First-principles data

[r2SCAN] amorphous InGaZnO₄, In atom (bonded to 6 O; 3.61 Å from the defect) at an O vacancy (charge +2; the missing O was bonded to 3 In and 1 Ga; nearest metals In at 2.1 Å, Ga at 2.3 Å, In at 2.5 Å, In at 3.0 Å and Ga at 3.3 Å) (remark: not checked against measurements; a learned potential made the glass; includes a lasting rearrangement of the glass; without the cell's charged background, about 0.2 eV higher per unit of positive charge; with the core hole its sign may differ): initial-state In 1s binding-energy shift (relative to its element's mean in the defect-free film) = 0.10 eV, initial-state In 1s binding-energy shift (relative to the same atom without the defect) = 0.28 eV